Within r2SCAN meta-GGA, Ba2Eu(AsO4)2 [R-3m, #166] is found to have a density of states effective mass for electrons of 0.27 m_0, an effective density of states in the conduction band at 300 K of 3.4e+18 per cm³, an energy offset of the next same-spin conduction band of 0.84 eV, an opposite-spin CB edge relative to the overall CB minimum of 0.12 eV, a valence band DOS mass of 36 m_0 and an effective density of states in the valence band at 300 K of 5.4e+21 per cm³.